{"formula": "amorphous phase of In-Ga-Zn-O with 2:1:1 cation stoichiometry", "case": "In atom (bonded to 5 O; 2.97 Å from the defect) at an O vacancy with one H 2.2 Å away (charge -1; as H on metal; the missing O was bonded to 1 In and 2 Ga; the metals nearest to the vacant site are Ga at 1.0 Å, Ga at 1.8 Å, In at 2.7 Å, In at 3.0 Å and Zn at 3.4 Å)", "xc": "r2SCAN", "remark": "such values missed their lab check, which had only other elements; a learned potential made the glass; metals trap two of the electrons, and in HSE06 such forms are almost never as stable as charge +1", "quadrupole coupling constant C_Q of ¹¹⁵In [MHz]": 181, "asymmetry ηQ of the quadrupole coupling tensor": 0.75}
{"formula": "reactant complex of the gas-phase reaction HfCp2Cl2 + Si(NH2)4 → Hf(NH2)CpCl2 + Si(NH2)3(cyclo[CHCHCHCHCH])", "case": "singlet; second reactant: a molecular model of an amino group; surface modeled: silicon nitride", "xc": "ωB97X-D3(BJ)", "r_Hf–C (bond cleaved in the reaction) [Å]": 2.48, "Mayer bond order of the reaction's scissile Hf–C bond": 1.90, "r_Si–N (bond cleaved in the reaction) [Å]": 1.80, "Mayer bond order of the reaction's scissile Si–N bond": 0.92, "Hf-N internuclear distance for the bond formed in going from reactants to products [Å]": 2.38, "Mayer bond order of the new Hf–N bond made by the reaction": 0.51}
{"formula": "orthorhombic ordered Mg0.5Zn0.5O", "sg": "Pmc2_1", "case": "interstitial nitrogen, ordered alloy", "xc": "r2SCAN with HSE06 band edges", "remark": "a lower state may be missing", "no-phonon line energy for hole trapping by the defect in charge state 0 [eV]": 2.36, "lattice reorganization energy λ (h⁺ capture, initial q = 0) [eV]": 0.96, "mean phonon energy Eph for capture of a hole by the 0 charge state [meV]": 83, "Huang–Rhys factor S (lower bound, hole capture, q = 0)": 11.5, "classical NMP hole-capture barrier (initial charge state 0) [eV]": 0.51, "full width at half maximum of the emission band at 300 K for hole capture at charge 0 [eV]": 0.69}
{"formula": "InGaZnO4 quenched into the amorphous state at 3 K ps⁻¹", "case": "O atom (bonded to 2 In, 1 Ga and 1 Zn; to 1 In, 1 Ga and 1 Zn without the defect; 2.43 Å from the defect) at an O vacancy holding one H (charge -1; as H on metal; the missing O was bonded to 3 Ga; nearest metals Ga at 1.7 Å, Ga at 2.0 Å, Ga at 2.2 Å, Ga at 3.0 Å and Zn at 3.3 Å)", "xc": "r2SCAN", "remark": "not checked against measurements; a learned potential made the glass; metals trap two of the electrons, and in HSE06 such forms are almost never as stable as charge +1; without the cell's charged background, about 0.2 eV higher per unit of positive charge; with the core hole its sign may differ", "initial-state contribution to the O 1s binding energy shift from the average over O atoms in the defect-free film [eV]": 0.23, "initial-state O 1s core-level binding energy shift relative to the same atom in the defect-free structure [eV]": 0.05}
{"formula": "cubic hafnium nitride", "sg": "Fm-3m", "case": "unsupported (111) film with a thickness of 1.69 nm, made, conduction along [10-1] at 300 K, 13 layers of atoms, each face ending in hafnium", "xc": "PBEsol on rescaled r2SCAN geometries", "remark": "not checked against measurements; functionals differ widely on its moments", "ballistic conductance divided by width (Gb/W) [G₀/nm]": 18.0, "area-specific ballistic conductance G_bal/A [×10¹⁵ S/m²]": 0.828, "(G_bal/A)/(G_bal/A)_bulk": 0.708, "σ/σ_bulk (same constant τ)": 0.330}
{"formula": "β-gallium oxide", "sg": "C2/m", "case": "complex formed by lithium on the gallium site and hafnium on the gallium site, ground-state configuration in each charge state", "xc": "HSEsol", "remark": "not checked against measurements", "lowest principal value of the defect elastic dipole, q = -1, Fermi energy at the valence-band maximum (expansion positive) [eV]": 11.1, "middle eigenvalue of the elastic dipole tensor, charge state -1, EF at the valence band maximum (positive for lattice expansion) [eV]": 11.4, "most positive principal value of the elastic dipole tensor for charge state -1, Fermi level pinned at the VBM (positive for an expansive defect) [eV]": 13.4}
{"formula": "SiH2 adsorbed on Si-terminated Mo3Si(110) precovered with 4.4 Cl per nm²", "case": "1.35 nm² cell", "xc": "rev-vdW-DF2", "net Bader charge of the adsorbate [e]": -0.16, "change in work function due to adsorption [eV]": -0.16, "harmonic ν_max of the adsorbate [cm⁻¹]": 2139}
{"formula": "H2O2* + Cl* → OOH* + HCl* on Ir(111) (7.8 Cl/nm² precoverage)", "case": "supercell area of 1.03 nm²", "xc": "harmonic transition-state theory on rev-vdW-DF2", "remark": "this method missed its lab check on clean surfaces' barriers; the layer rearranges into a higher form than its reference, and a lower one may exist; the barrier may be too high, as the path starts above the reactants' lowest state; the saddle has no imaginary mode on a rigid slab; the search may have missed a lower arrangement of the layer; the saddle is mainly another motion than the bond's breaking; may be too fast, as any rise to the separated fragments isn't counted; a reactant or product has no intact minimum", "log₁₀(k1/s⁻¹), forward step, per site with θ = 1 for each adsorbed reactant, T = 200 °C": 0.9, "log₁₀(k1/s⁻¹), forward step, per site with θ = 1 for each adsorbed reactant, T = 300 °C": 2.9, "log₁₀(k1/s⁻¹), forward step, per site with θ = 1 for each adsorbed reactant, T = 400 °C": 4.3}
{"formula": "As-doped In2O3 (Ia-3, 9.5×10²⁰ cm⁻³, 3.12% of In sites substituted)", "case": "ordered array of neutral impurities, 6 nearest-neighbor O, pure host's r2SCAN lattice, local symmetry 1, spin-orbit coupling neglected", "xc": "TASK on r2SCAN geometries", "remark": "not checked against measurements; another form is close in energy, and other methods may prefer it; the conduction band edge is ill-defined", "dopant-induced shift of the lowest CBM sublevel [eV]": -1.345, "fraction of conduction-band-edge spectral weight in the lowest of the split levels [%]": 21, "shift of the second-lowest split CBM level upon doping [eV]": 0.278, "CB-edge spectral weight in the 2nd-lowest split level [%]": 76}
{"formula": "O dangling bond (backed by one Si) with added H near the interface of amorphous SiO2 on monolayer MoS2", "case": "d_int = 0.5 Å (in a-SiO2, from interface #1)", "xc": "r2SCAN+rVV10", "remark": "one site in one model; shallow levels aren't counted; a lower structure may be missing", "q (stable for all EF in the 1L-MoS2 gap) [e]": 0.00}
{"formula": "clean Cu(111)", "case": "C atom (bonded to 3 H and Si) of intact adsorbed SiMe(NMe2)3, coverage = 1.14/nm2", "xc": "r2SCAN+rVV10", "smallest bonded C–H distance [Å]": 1.09, "maximum bond distance r_max(C–H) [Å]": 1.10, "bond length d(C-Si) [Å]": 1.85, "height z (z = 0 at the top heavy atom of the adsorbate-free surface) [Å]": 3.2}
{"formula": "wurtzite gallium nitride", "case": "tantalum on the gallium site, charge +1, spin 1/2, about Cs symmetry, nucleus: Ga with 4 N at 1.94 to 1.98 Å, 3.28 Å from the atom with the most spin, mean of 2 alike", "xc": "HSE06", "⁶⁹Ga quadrupole coupling constant [MHz]": 11.8, "asymmetry of the EFG tensor": 0.14, "site spin magnetisation (Voronoi-cell integration) [electrons]": 0.007, "s-orbital spin population in the atom's PAW sphere [electrons]": 0.002, "p contribution to the site's PAW-sphere spin magnetisation [electrons]": 0.003, "Nd↑ − Nd↓ in the atom's PAW sphere [electrons]": 0.001}
{"formula": "methyl alcohol adsorbed on a bare (110)-oriented GaP substrate", "case": "molecular adsorption, coverage 0.80 nm⁻²", "xc": "RPBE-D3//r2SCAN+rVV10", "remark": "the same calculation in r2SCAN+rVV10 missed its lab check", "E_ads (negative for stable adsorption) [eV]": -0.85}
{"formula": "LaF3(0001) facet", "case": "ligand transfer F* + NbCl5 → Cl* + NbFCl4, which hands Cl to a top La atom (originally bonded to 9 F), 1.33 nm² supercell", "xc": "r2SCAN+rVV10", "QTAIM charge of the reacting F atom in the transition state [e]": -0.75, "QTAIM charge of the reacting Nb atom in the transition state [e]": 2.58, "QTAIM charge of the reacting Cl atom in the transition state [e]": -0.71}
{"formula": "OsAl", "sg": "Pm-3m", "case": "Hf migration by the vacancy mechanism, starting from Hf on Os's site and a vacancy of Os, whose lowest pair has Hf moved to Al's site", "xc": "r2SCAN", "Bader charge of Hf in the lowest-energy configuration [e]": 1.59, "μ(Hf) in the lowest-energy state [μB]": 0, "relaxation volume Ω_rel of the lowest-energy state [Å^3]": 7.5, "closest Hf-Os contact in the lowest-energy structure [Å]": 2.63, "closest Hf-Al contact in the lowest-energy structure [Å]": 2.79}
{"formula": "cleavage of the boron–nitrogen bond of B(NH2)2-NHB(NH2)2, a cluster model of BN, by water in aqueous solution", "case": "associative pathway in pure water, 3 extra explicit H2O", "xc": "ωB97M-V/C-PCM//B3LYP-D4", "remark": "this method missed its lab check", "ΔG‡ at 25 °C (maximum rise in G from the reactants or any prior minimum) [kJ mol⁻¹]": 107.8, "base-10 logarithm of the per-bond Eyring rate (s⁻¹) in neat water at 25 °C": -6.1}
{"formula": "second transition state for H2O cleaving the Si-Si bond of the Si model cluster SiF3-SiH2SiH3 in water", "case": "3 further explicit waters, in pure water, associative path; at this point: Si-Si breaks and 3 H transfers", "xc": "B3LYP-D4/C-PCM", "interatomic distance r(Si-Si) for the bond to the departing group [Å]": 3.256, "modulus of the imaginary frequency ωi [cm⁻¹]": 147}
{"formula": "InAl3As4", "sg": "P-43m", "case": "interstitial K, an ordered alloy, with the pure elements as reservoirs", "xc": "HSE06", "remark": "a lower state may be missing; not checked against measurements", "formation energy for EF in the middle of the band gap [eV]": 2.51, "favoured charge state with the Fermi energy at the middle of the band gap [e]": 1, "E_f(q = +1, EF = E_VBM) [eV]": 1.44}
{"formula": "heavily doped ZnSe (F-43m) with 3.12% substitution of Zn by Cu ([Cu] = 6.9×10²⁰ cm⁻³)", "case": "neutral dopants arranged periodically, fixed undoped r2SCAN cell, without spin-orbit interaction", "xc": "LAK on r2SCAN geometries", "remark": "not checked against measurements; its carriers are neither clearly free nor bound", "magnetic moment per dopant atom [μB]": 0.98, "Cu magnetic moment [μB]": 0.30, "magnetic moment on the ligands of Cu [μB]": 0.24}
{"formula": "α-quartz SiO2", "sg": "P3221", "case": "Zr on Si's site next to interstitial Cu, charge +2, spin 1/2, about C1 symmetry, nucleus: O with 2 Si at 1.62 to 1.65 Å, 2.62 Å from the atom with the most spin", "xc": "r2SCAN on HSE06 geometries", "quadrupolar coupling constant χ of oxygen-17 [MHz]": -4.68, "site spin magnetisation (Voronoi-cell integration) [electrons]": 0.017}
{"formula": "bare Pd(111)", "case": "N atom (in H3N2; bonded to 2 H and N, and to Pd of the surface) of the adsorbed product of the step N2H4 → NHNH2* + H* (N2H4 dissociates at a bond to H), coverage 0.95 per nm²", "xc": "r2SCAN ΔSCF on r2SCAN+rVV10 geometries", "remark": "the product may have lower forms", "N 1s binding energy (referenced to the Fermi level, calibrated to one measured line) [eV]": 400.23}
{"formula": "reaction Ni(tmeda)* → Ni(CH3N(CH3)CH2CHN(CH3)CH3)* + H* on Ni/Si-terminated NiSi(010) (axes b < a < c)", "case": "tmeda: tetramethylethylenediamine", "xc": "optB88-vdW//rev-vdW-DF2", "remark": "the same calculation in rev-vdW-DF2 missed its lab check; the barrier may be too low, as DFT didn't follow the whole path; the barrier may be far too high, as the path may not begin at the reactant's lowest pose", "forward barrier Ea,fwd, referenced to the adsorbed reactant [eV]": 1.28}
{"formula": "amorphous In-Ga-O with In:Ga = 1:2", "case": "O atom (bonded to 2 In and 2 Ga; 3.99 Å from the defect) at interstitial H (charge -1; as a hydroxyl; nearest metals Ga at 2.3 Å, Ga at 2.5 Å, Ga at 2.5 Å, Ga at 2.6 Å and In at 3.0 Å)", "xc": "HSE06 on r2SCAN geometries", "remark": "such values missed their lab check; a learned potential made the glass; metals trap two of the electrons, and in HSE06 such forms are almost never as stable as charge +1; includes a lasting rearrangement of the glass; the sign means little, as η is near 1", "¹⁷O QCC (C_Q) [MHz]": 1.35}
{"formula": "aqueous half-reaction [Cu(C2H3O2)3(H2O)2]⁻ + e⁻ ⇌ [Cu(C2H3O2)3]²⁻ + 2 H2O", "case": "ligand, in any protonation state: acetate", "xc": "ωB97M-V/SMD//B3LYP-D4 with no outer waters and a literature proton hydration energy", "remark": "this method missed its lab check; the method's mean absolute error on like measurements is 0.49 V", "E° vs SHE [V]": -0.09}
{"formula": "amorphous In-Ga-Zn oxide (In:Ga:Zn = 5:1:6)", "case": "In atom (bonded to 5 O; 2.88 Å from the defect) at interstitial H (charge -1; as a hydroxyl; nearest metals Zn at 2.3 Å, Zn at 2.6 Å, In at 2.7 Å, In at 2.9 Å and In at 2.9 Å)", "xc": "r2SCAN", "remark": "not checked against measurements; a learned potential made the glass; it may ionize in a larger cell; metals trap two of the electrons, and in HSE06 such forms are almost never as stable as charge +1; includes a lasting rearrangement of the glass; without the cell's charged background, about 0.2 eV higher per unit of positive charge; with the core hole its sign may differ", "initial-state contribution to the In 1s binding energy shift from the average over In atoms in the defect-free film [eV]": 0.07, "initial-state In 1s core-level binding energy shift relative to the same atom in the defect-free structure [eV]": 0.13}
{"formula": "bond scission in a free SeH(NiPr2) molecule to form SeH and NiPr2", "xc": "PBE0-D3(BJ)//ωB97X-D3(BJ)", "remark": "not checked against measurements", "bond dissociation energy (BDE) at 0 K [eV]": 1.89}
{"formula": "a free-standing (001) film of 6 cation layers cut from tetragonal (P42/nmc) Hf0.5Zr0.5O2", "case": "indexed on a 3.6 × 3.6 × 5.2 Å cell, Hf and Zr in alternate planes, with 2 × (O replaced by NH) on each face per 26 Å² cell", "xc": "LDA on r2SCAN+rVV10 geometries", "remark": "not checked against measurements; the bare film is only metastable; it may have no barrier to the lower form; only metastable", "ΔE per O → NH substitution vs. the bare slab (NH3 in, H2O out, negative if favorable) [eV]": 1.045}
{"formula": "hydroxylated (-111)-oriented monoclinic HfO2 surface with 2.3 × 10¹⁴ terminal and 2.3 × 10¹⁴ bridging OH per cm²", "case": "band of the antisymmetric Hf-O stretch of O bonded to three Hf and W (mixed with the Hf-F stretch of F bonded to Hf and W; one mode per cell) at the reacting site after the step O-H* + WF6 → O-WF5* + HF, 1.3 nm² surface cell", "xc": "r2SCAN+rVV10", "remark": "such values missed their lab check in r2SCAN+rVV10; other bonds also changed, which the equation doesn't show; the product may have lower forms", "harmonic normal-mode frequency [cm⁻¹]": 571, "harmonic wavenumber ν̃ of the deuterated analogue (D instead of H) [cm⁻¹]": 571}
{"formula": "the reaction SiH2I2* → SiH2I* + I* on Si-terminated tetragonal MoSi2(112) precovered with 5.6 I per nm²", "case": "1.24 nm² cell", "xc": "harmonic transition-state theory on rev-vdW-DF2", "remark": "this method missed its lab check on clean surfaces' barriers; the barrier may be far too high, as the path may not begin at the reactant's lowest pose; the surface itself rearranges; the layer rearranges into a higher form than its reference, and a lower one may exist; the search may have missed a lower arrangement of the layer", "log10(sr) at 300 °C, with sr the reactive sticking coefficient without blocking by the layer": -11.6}
{"formula": "Sr-for-Al substitution in the Mo(110)/a-Al2O3/Mo(110) stack (excess O: 6.2 nm⁻²)", "case": "at interface 1, 2.4 Å from the electrode's outer plane, bonded to 5 O, 8.9×10¹³ per cm²", "xc": "PBEsol", "remark": "one site in one model", "electrons donated by the defect to the electrode (Bader)": -0.33, "Bader charge of the Sr atom [e]": 1.47}
{"formula": "the transition state in the aqueous cleavage of the Si-O bond of Si(CH2Cl)(CH3)2-OSiH3 (a cluster model of a silylated oxide or low-k film) by HF with H3O⁺", "case": "3 further explicit waters, etchant at 1 mol/L, its parts already together, direct path with no adduct; at this point: Si-F forms, Si-O breaks and 3 H transfers", "xc": "ωB97M-V/SMD//B3LYP-D4", "WBI of the Si–O bond to the leaving group": 0.47, "partial charge on the central Si from IAO population analysis [e]": 1.53, "leaving O atom charge (IAO) [e]": -0.93, "Wiberg bond index of the forming Si–F bond": 0.27}
{"formula": "zinc-blende GaAs", "sg": "F-43m", "case": "interstitial Ru, net spin 0 μB at charge +2 and 1 μB at charge +1", "xc": "HISS", "remark": "such values missed their lab check", "emission FWHM at 0 K for electron capture in charge state +2 [eV]": 0.13}